Calculated properties

Sc5AgSe4S4 (space group Imm2) / r²SCAN / energy of mixing from Sc5AgS8 and Sc5AgSe8 in the F-43m structure 4.135 meV/atom